First-principles data

Crystal; Case; Method; Remark; Share of the named motion in the band [%]
hydroxylated (101) face of α-cristobalite SiO₂ with 4.9 OH nm⁻² present as single silanols; "band of the torsion of CH3 bonded to N (mixed with the skeletal bend at N bonded to two C and Si; one mode per cell) at the reacting site after the step Hf-O-H* + SiH(NMe2)3 → Hf-O-SiH(NMe2)2* + HNMe2 (earlier: HfCl4 binds at O-H and loses Cl as HCl, then H2O replaces the grafted group's Cl with OH, releasing HCl (three times)), lateral cell size 1.6 nm²"; r2SCAN+rVV10; the product may have lower forms; 43